First-principles data

## BiAgK2Rb3Sb (R3m)
WC results
remark: doubtful: it includes the strain energy of another functional's geometry
mixing enthalpy with respect to R-3m Rb3K2AgSb2 and R-3m Rb3K2AgBi2: 0.691 meV atom⁻¹